Calculated properties

## Mg2Hg3Te5 (space group I-4m2)
PET-OMat-S+D3(BJ) (machine-learned potential) results
elastic stiffness coefficient c44: 17.49 GPa
Voigt-Reuss-Hill Poisson ratio ν_VRH: 0.359
longitudinal sound velocity vl (polycrystalline): 2.933 km s⁻¹
transverse sound velocity vt of the polycrystalline aggregate: 1.375 km s⁻¹
Debye temperature from elastic constants: 141.9 K

## YCrCo₆ intermetallic (space group No. 123)
GGA-PBEsol results
remark: doubtful
elastic stiffness coefficient c44: 86.82 GPa
Voigt-Reuss-Hill Poisson ratio ν_VRH: 0.308
longitudinal sound velocity vl (polycrystalline): 5.699 km s⁻¹
transverse sound velocity vt of the polycrystalline aggregate: 3.005 km s⁻¹
Debye temperature from elastic constants: 437.7 K

## yttrium scandium gold germanide (YScAu₂Ge₂) (space group No. 156)
PET-MAD-S 1.6 (machine-learned potential) results
elastic stiffness coefficient c44: 54.44 GPa
Voigt-Reuss-Hill Poisson ratio ν_VRH: 0.306
longitudinal sound velocity vl (polycrystalline): 4.088 km s⁻¹
transverse sound velocity vt of the polycrystalline aggregate: 2.162 km s⁻¹
Debye temperature from elastic constants: 266.1 K

## molybdenum cobalt boride (MoCo₃B₂) (space group No. 191)
PET-OMat-S (machine-learned potential) results
elastic stiffness coefficient c44: 174.7 GPa
Voigt-Reuss-Hill Poisson ratio ν_VRH: 0.278
longitudinal sound velocity vl (polycrystalline): 7.165 km s⁻¹
transverse sound velocity vt of the polycrystalline aggregate: 3.972 km s⁻¹
Debye temperature from elastic constants: 617.8 K

## thallium astatide (TlAt) (space group No. 225)
DFT-LDA results
elastic stiffness coefficient c44: 3.10 GPa
Voigt-Reuss-Hill Poisson ratio ν_VRH: 0.324
longitudinal sound velocity vl (polycrystalline): 1.999 km s⁻¹
transverse sound velocity vt of the polycrystalline aggregate: 1.021 km s⁻¹
Debye temperature from elastic constants: 98.59 K

## L12 Rh₃V
vdW-DF-C09 results
elastic stiffness coefficient c44: 219.5 GPa
Voigt-Reuss-Hill Poisson ratio ν_VRH: 0.248
longitudinal sound velocity vl (polycrystalline): 6.784 km s⁻¹
transverse sound velocity vt of the polycrystalline aggregate: 3.927 km s⁻¹
Debye temperature from elastic constants: 547.1 K

## ruthenium cobalt nickel silicide (RuCo₂Ni₂Si₁₀) (space group No. 160)
SevenNet-l3i5 (machine-learned potential) results
elastic stiffness coefficient c44: 34.83 GPa
Voigt-Reuss-Hill Poisson ratio ν_VRH: 0.422
longitudinal sound velocity vl (polycrystalline): 6.402 km s⁻¹
transverse sound velocity vt of the polycrystalline aggregate: 2.345 km s⁻¹
Debye temperature from elastic constants: 333.9 K

## Ba5Mg6 (space group P-6m2)
PET-OMat-S (machine-learned potential) results
elastic stiffness coefficient c44: 4.55 GPa
Voigt-Reuss-Hill Poisson ratio ν_VRH: 0.330
longitudinal sound velocity vl (polycrystalline): 2.725 km s⁻¹
transverse sound velocity vt of the polycrystalline aggregate: 1.374 km s⁻¹
Debye temperature from elastic constants: 133.8 K

## Zr₄CrMn₃ intermetallic (space group No. 123)
PET-OMat-S (machine-learned potential) results
elastic stiffness coefficient c44: 27.43 GPa
Voigt-Reuss-Hill Poisson ratio ν_VRH: 0.356
longitudinal sound velocity vl (polycrystalline): 4.888 km s⁻¹
transverse sound velocity vt of the polycrystalline aggregate: 2.312 km s⁻¹
Debye temperature from elastic constants: 303.8 K

## mercury zinc telluride (Hg₂ZnTe₃) (space group No. 139)
MACE-MPA-0 (machine-learned potential) results
elastic stiffness coefficient c44: 12.69 GPa
Voigt-Reuss-Hill Poisson ratio ν_VRH: 0.345
longitudinal sound velocity vl (polycrystalline): 2.703 km s⁻¹
transverse sound velocity vt of the polycrystalline aggregate: 1.316 km s⁻¹
Debye temperature from elastic constants: 145.0 K

## V₂Ag₅ intermetallic (space group No. 139)
MACE-MPA-0 (machine-learned potential) results
remark: doubtful: it relaxed to a cell whose proportions differ from the given one's by over 8%
elastic stiffness coefficient c44: 35.68 GPa
Voigt-Reuss-Hill Poisson ratio ν_VRH: 0.394
longitudinal sound velocity vl (polycrystalline): 3.555 km s⁻¹
transverse sound velocity vt of the polycrystalline aggregate: 1.489 km s⁻¹
Debye temperature from elastic constants: 196.1 K

## ZnHg₄Se₂Te₃ (space group No. 160)
SevenNet-0 (machine-learned potential) results
elastic stiffness coefficient c44: 8.49 GPa
Voigt-Reuss-Hill Poisson ratio ν_VRH: 0.390
longitudinal sound velocity vl (polycrystalline): 2.591 km s⁻¹
transverse sound velocity vt of the polycrystalline aggregate: 1.099 km s⁻¹
Debye temperature from elastic constants: 115.6 K

## beryllium mercury sulfide (BeHg₃S₄) (space group No. 215)
HSE results
elastic stiffness coefficient c44: 35.18 GPa
Voigt-Reuss-Hill Poisson ratio ν_VRH: 0.332
longitudinal sound velocity vl (polycrystalline): 3.855 km s⁻¹
transverse sound velocity vt of the polycrystalline aggregate: 1.933 km s⁻¹
Debye temperature from elastic constants: 228.9 K

## CoPd3 (space group P4/nmm), on the lattice of CoNi3
r²SCAN results
remark: doubtful
elastic stiffness coefficient c44: 261.6 GPa
Voigt-Reuss-Hill Poisson ratio ν_VRH: 0.375
longitudinal sound velocity vl (polycrystalline): 7.874 km s⁻¹
transverse sound velocity vt of the polycrystalline aggregate: 3.521 km s⁻¹
Debye temperature from elastic constants: 539.0 K

## CdCaPH (space group No. 166)
MACE-MPA-0+D3(BJ) (machine-learned potential) results
elastic stiffness coefficient c44: 41.02 GPa
Voigt-Reuss-Hill Poisson ratio ν_VRH: 0.216
longitudinal sound velocity vl (polycrystalline): 4.945 km s⁻¹
transverse sound velocity vt of the polycrystalline aggregate: 2.976 km s⁻¹
Debye temperature from elastic constants: 371.4 K

## TiIrCuAl₅ intermetallic (space group No. 156)
PET-OMat-S (machine-learned potential) results
elastic stiffness coefficient c44: 55.71 GPa
Voigt-Reuss-Hill Poisson ratio ν_VRH: 0.303
longitudinal sound velocity vl (polycrystalline): 5.754 km s⁻¹
transverse sound velocity vt of the polycrystalline aggregate: 3.057 km s⁻¹
Debye temperature from elastic constants: 407.1 K

## VNi₂Al intermetallic (space group No. 225)
DFT-LDA results
elastic stiffness coefficient c44: 129.2 GPa
Voigt-Reuss-Hill Poisson ratio ν_VRH: 0.361

## RbMnS2 (space group I-4m2)
PET-OMat-S (machine-learned potential) results
remark: not the ground state
elastic stiffness coefficient c44: 16.64 GPa
Voigt-Reuss-Hill Poisson ratio ν_VRH: 0.285
longitudinal sound velocity vl (polycrystalline): 3.831 km s⁻¹
transverse sound velocity vt of the polycrystalline aggregate: 2.100 km s⁻¹
Debye temperature from elastic constants: 238.0 K

## copper indium bismuth selenide (CuIn₂BiSe₂) (space group No. 119)
DFT-LDA results
elastic stiffness coefficient c44: 21.56 GPa
Voigt-Reuss-Hill Poisson ratio ν_VRH: 0.357
longitudinal sound velocity vl (polycrystalline): 3.432 km s⁻¹
transverse sound velocity vt of the polycrystalline aggregate: 1.619 km s⁻¹
Debye temperature from elastic constants: 179.6 K

## ZrFeSi (space group P4/nmm)
MACE-MPA-0 (machine-learned potential) results
remark: doubtful: it relaxed to a cell whose proportions differ from the given one's by over 8%
elastic stiffness coefficient c44: 86.11 GPa
Voigt-Reuss-Hill Poisson ratio ν_VRH: 0.277
longitudinal sound velocity vl (polycrystalline): 6.751 km s⁻¹
transverse sound velocity vt of the polycrystalline aggregate: 3.748 km s⁻¹
Debye temperature from elastic constants: 502.8 K

## strontium rhodium oxide (SrRh₂O₆) (space group No. 162)
r²SCAN results
remark: doubtful
elastic stiffness coefficient c44: 31.26 GPa
Voigt-Reuss-Hill Poisson ratio ν_VRH: 0.395
longitudinal sound velocity vl (polycrystalline): 5.073 km s⁻¹
transverse sound velocity vt of the polycrystalline aggregate: 2.117 km s⁻¹
Debye temperature from elastic constants: 297.2 K

## BaCo3Ni2 (space group P6/mmm)
r²SCAN results
elastic stiffness coefficient c44: 46.92 GPa
largest local spin magnetic moment μ_spin: 1.926 μ_B

## PdAuIn4 (space group P4/mmm)
PET-OMat-S (machine-learned potential) results
elastic stiffness coefficient c44: 28.30 GPa
Voigt-Reuss-Hill Poisson ratio ν_VRH: 0.306
longitudinal sound velocity vl (polycrystalline): 3.164 km s⁻¹
transverse sound velocity vt of the polycrystalline aggregate: 1.673 km s⁻¹
Debye temperature from elastic constants: 194.1 K

## In7P2As4Sb (space group R3m)
PET-OMAD-S+D3(BJ) (machine-learned potential) results
elastic stiffness coefficient c44: 20.81 GPa
Voigt-Reuss-Hill Poisson ratio ν_VRH: 0.321
Vickers hardness predicted by an empirical model: 3.577 GPa
longitudinal sound velocity vl (polycrystalline): 4.013 km s⁻¹
transverse sound velocity vt of the polycrystalline aggregate: 2.060 km s⁻¹
Debye temperature from elastic constants: 228.0 K